First-principles data

[HSE06 hybrid DFT] beta-CSi, platinum dopant on a silicon site, 3C polytype, charge 0, spin 1, about Cs symmetry, nucleus: Pt with 4 C at 2.04 to 2.05 Å, part of the defect and with the most spin (remark: transition-metal guests' couplings missed their lab check; the ground state is unsure; much of the isotropic part may be the PAW potential's error; the orbital term is left out, and may be large): smallest-magnitude principal value of the ¹⁹⁵Pt hyperfine tensor = -452 MHz, intermediate-magnitude principal value of the ¹⁹⁵Pt hyperfine tensor = -455 MHz, largest-magnitude principal value of the ¹⁹⁵Pt hyperfine tensor = -707 MHz, ¹⁹⁵Pt isotropic hyperfine constant from core spin polarization = -355 MHz